{"compound": "Li2GeMoN4", "space_group": "#82", "method": "GGA-PBEsol", "wavenumber of the lowest-lying optical phonon at the Brillouin zone centre (negative if imaginary) [cm-1]": 232.8, "relative permittivity εr (electronic contribution, averaged over directions)": 6.296, "n_avg (long-wavelength limit, mean over directions)": 2.509}
{"compound": "aluminum vanadate", "space_group": "#63", "system": "on the lattice of ScVO4", "method": "GGA-PBEsol", "wavenumber of the lowest-lying optical phonon at the Brillouin zone centre (negative if imaginary) [cm-1]": -129.4, "relative permittivity εr (electronic contribution, averaged over directions)": 3.949, "n_avg (long-wavelength limit, mean over directions)": 1.987}